Calculated properties

Q: What does r2SCAN+SOC give for the Al2 Ti3 W3 (10-10) surface (R32) (4.1 Å thick)?
A: The average DOS within approximately ±0.2 eV of the Fermi level is 0.861 states/eV per atom.